DFT results

Within HSE06, K₂S₃Th [C2/m] is found to have a calculated smallest direct gap of 3.96 eV, a calculated fundamental gap including spin–orbit effects of 3.92 eV and a calculated direct band gap with SOC of 3.93 eV.
O₆Ta₃Ti [R3̄] was studied in HSE06, where its calculated smallest direct gap equals 1.36 eV and its calculated fundamental gap including spin–orbit effects equals 1.26 eV.
CaCl₅HgK [C2/c] was studied in r2SCAN+rVV10, where its calculated smallest direct gap equals 3.44 eV and its calculated fundamental gap including spin–orbit effects equals 3.42 eV.
Within r2SCAN+rVV10, As₂BK₂Na [C2/m] is found to have a calculated smallest direct gap of 1.97 eV.
Within HSE06, Ba₄InTe₅ [I4] is found to have a calculated smallest direct gap of 0.58 eV and a calculated fundamental gap including spin–orbit effects of 0.41 eV.
CeN₄Rb₂U [P2/m] was studied in HSE06, where its calculated smallest direct gap equals 2.75 eV, its calculated fundamental gap including spin–orbit effects equals 2.32 eV and its calculated direct band gap with SOC equals 2.52 eV.
Within HSE06, FHg₂O₃P [Ibam] is found to have a calculated smallest direct gap of 2.69 eV, a calculated fundamental gap including spin–orbit effects of 2.72 eV and a calculated direct band gap with SOC of 2.72 eV.
Ca₂O₆Pu [Pnnm] was studied in r2SCAN, where its calculated smallest direct gap equals 0.68 eV and its calculated fundamental gap including spin–orbit effects equals 0.46 eV.
Within HSE06, Au₄P₁₀Pb [R3m] is found to have a calculated smallest direct gap of 1.45 eV, a calculated fundamental gap including spin–orbit effects of 0.52 eV and a calculated direct band gap with SOC of 1.38 eV.
MgRuSn [I4mm] was studied in HSE06, where its calculated smallest direct gap equals 0.96 eV and its calculated fundamental gap including spin–orbit effects equals 0.00 eV.
In₅S₁₂Tb₃ [P2₁/m] was studied in HSE06 (remark: 4f levels left out), where its calculated smallest direct gap equals 2.49 eV.
C12H15N3O7S [P21] was studied in r2SCAN+rVV10, where its calculated smallest direct gap equals 2.75 eV.
Within HSE06, F₆PdZr [P3̄1c] is found to have a calculated smallest direct gap of 4.36 eV.
C12H12CuN10O2 [P21/c] was studied in r2SCAN+rVV10, where its calculated smallest direct gap equals 1.66 eV.
K3Cr(OH)6 [R-3c] was studied in HSE06, where its calculated smallest direct gap equals 4.73 eV.
Na3Rh2VS6 [C2/m] was studied in r2SCAN, where its calculated smallest direct gap equals 0.61 eV.
Within HSE06, Br₂ClI₃Rb₆ [C2/m] is found to have a calculated smallest direct gap of 4.87 eV, a calculated fundamental gap including spin–orbit effects of 4.54 eV and a calculated direct band gap with SOC of 4.54 eV.
LiPaSe₃Tl [P2₁/m] was studied in r2SCAN+rVV10, where its calculated smallest direct gap equals 0.66 eV and its calculated fundamental gap including spin–orbit effects equals 0.48 eV.
K2TcBrCl5 [I4mm] was studied in HSE06, where its calculated smallest direct gap equals 3.10 eV.
Nd3CuSnSe7 [P63] was studied in HSE06 (remark: 4f levels left out), where its calculated smallest direct gap equals 2.16 eV, its calculated fundamental gap including spin–orbit effects equals 2.07 eV and its calculated direct band gap with SOC equals 2.09 eV.
B₆Ba₃O₁₆Si₂ [P1̄] was studied in GW (G0W0 from r2SCAN), where its calculated smallest direct gap equals 8.77 eV, its quasiparticle residue at the top of the valence band equals 0.81, its Z(CBM) equals 0.87, its calculated fundamental gap including spin–orbit effects equals 8.68 eV and its calculated direct band gap with SOC equals 8.77 eV.
B₂Eu₂MnO₆ [C2/m] was studied in HSE06, where its calculated smallest direct gap equals 2.24 eV.
C₁₄H₁₇BrN₂ [P2₁] was studied in HSE06, where its calculated smallest direct gap equals 4.75 eV and its calculated fundamental gap including spin–orbit effects equals 4.69 eV.
Ca₂CuIrO₆ [P2₁/c] was studied in HSE06, where its calculated smallest direct gap equals 1.44 eV.